DFT results

According to HSE12s, a sheet of Te2Se (remark: doubtful) has an ionization potential of 5.90 eV.
At the r2SCAN+D3(BJ) level, Ta2MoHfO8 in P2/m (2 + 2 superlattice) shows a cell volume per atom of 12.8 A^3/atom.